DFT results

With PBE+D3(BJ), we obtain for vanadyl arsenate [P-1] (+2% biaxial strain parallel to (001)) (remark: doubtful) an effective mass of electrons of 5.52 m₀. Calculations on Al7 As6 P1 [Imm2] with HSE06@PBE yield a computed E_g (direct) of 2.142 eV. Calculations on Li3Cd [Fm-3m] with MACE-MPA-0 (machine-learned potential) yield a Voigt–Reuss–Hill shear modulus of 11.58 GPa, a Hill-averaged Young's modulus of 28.81 GPa, a C11 of 23.65 GPa, a C12 of 16.25 GPa, a C44 of 23.66 GPa and a VRH Poisson's ratio of 0.243. Calculations on a sheet of InS with r2SCAN meta-GGA yield a computed E_g (direct) of 2.307 eV. Calculations on ε-iron monosilicide with GGA-PBE yield a lowest optical phonon frequency at Γ (imaginary shown as negative) of 208.1 cm^-1. Calculations on a nanosheet of tin dioxide with GGA-PBEsol (remark: doubtful) yield a conduction band minimum below the vacuum level of 5.66 eV. With LAK, we obtain for Al2 Cu1 Ir1 [P4/mmm] an electronic DOS in a window of about ±0.2 eV centered on the Fermi energy of 0.256 states/eV per atom and a mean magnitude of the group velocity on the Fermi surface of 6.994 10⁵ m/s. Calculations on O8 Si1 Zr3 [Pmmm] with r2SCAN meta-GGA yield a computed bandgap energy of 1.92 eV.